We ran r2SCAN meta-GGA on Sc3Na2Cl8 (space group Cm) and found that its NN Sc–Cl separation is 2.56 Å and its NN Na–Cl separation is 2.67 Å.
We ran r2SCAN meta-GGA on Ti3MgN4 (space group Cmmm) and found that its absorptive part ε2 of the interband dielectric function averaged from 800 to 2500 nm is 5.5.
We ran r²SCAN+rVV10 on TlCsSiTeSe2 (space group C2/m) and found that its electron occupation of the 5p subshell per cesium atom is 6.0, its occupied Cs 5p band center relative to the valence band maximum is -8.08 eV, its electron occupation of the 6s subshell per thallium atom is 1.9, its occupied Tl 6s band center relative to the valence band maximum is -4.33 eV, its electron occupation of the 6p subshell per thallium atom is 1.0 and its electron occupation of the 3p subshell per silicon atom is 2.4.
We ran r2SCAN meta-GGA on Cr2V (space group Cmcm) and found that its partial DOS of V 3d states at EF per eV and V atom is 0.94 and its partial DOS of Cr 3d states at EF per eV and Cr atom is 0.36.
We ran r2SCAN meta-GGA on ZnPd3La2 (space group Fmmm) and found that its NN Pd–Zn separation is 2.50 Å and its NN La–Pd separation is 3.13 Å.
When AlTi5Sb2 (space group I4/mcm) is calculated with r2SCAN meta-GGA, the reflectivity at 450 nm is 42 %, the reflectivity at 550 nm is 45 %, the reflectivity at 633 nm is 49 % and the reflectivity at 650 nm is 50 %.
When NASICON-type calcium zirconium phosphate is calculated with r2SCAN meta-GGA, the electron occupation of the 4d subshell per zirconium atom is 1.7, the occupied Zr 4d band center relative to the valence band maximum is -3.87 eV, the electron occupation of the 3p subshell per phosphorus atom is 1.0, the occupied P 3p band center relative to the valence band maximum is -5.00 eV, the electron occupation of the 2p subshell per oxygen atom is 5.0 and the occupied O 2p band center relative to the valence band maximum is -2.68 eV.
We ran r2SCAN meta-GGA on BaGa2Ge2 (space group P-3m1) and found that its reflectivity at 450 nm is 53 %, its reflectivity at 550 nm is 44 %, its reflectivity at 633 nm is 42 % and its reflectivity at 650 nm is 42 %.
When Zn3AgCa2Ge4 (space group P-4m2) is calculated with r2SCAN meta-GGA, the average volume per atom is 19 Å³ per atom.
We ran r2SCAN meta-GGA on PmLiGeO4 (space group Pbcn) and found that its average volume per atom is 12 Å³ per atom.
When C12H28Br12Cu6N4Pb (space group R-3) is calculated with HSE06 hybrid DFT, the theoretical minimum direct energy gap is 3.78 eV, the theoretical band gap with SOC is 3.28 eV and the theoretical Eg^dir (with SOC) is 3.33 eV.
We ran r2SCAN meta-GGA on Co4MnVSi2 (space group R-3m) and found that its saturation magnetization is 1.05 T and its Fermi-level spin polarization is 100 %.
When BiGeTeO6 (space group P-31c) is calculated with r2SCAN meta-GGA, the K/μ is 2.43, the longitudinal speed of sound is 5.64 km s⁻¹, the transverse acoustic velocity is 2.91 km s⁻¹, the Debye sound velocity vD is 3.26 km s⁻¹, the Debye temperature TD is 410 K and the minimum phonon thermal conductivity is 1.1 W/m·K.
When O1-lithium titanium disulfide is calculated with r2SCAN meta-GGA, the B is 59.4 GPa.
We ran r²SCAN+rVV10 on P2TeS6 (space group R3) and found that its electron density-of-states effective mass is 6.9 m₀, its effective density of states in the conduction band at 300 K is 4.5e+20 cm^-3, its energy separation between the two lowest conduction bands is 0.37 eV, its effective mass (holes) is 1.6 m₀, its valence band DOS mass is 3.1 m₀ and its effective density of states in the valence band at 300 K is 1.4e+20 cm^-3.
When YBa5Te6 (space group C2/m) is calculated with r²SCAN+rVV10, the avg. Bader vol. (Ba) is 29.6 Å3, the avg. Bader vol. (Y) is 18.1 Å3 and the avg. Bader vol. (Te) is 52.3 Å3.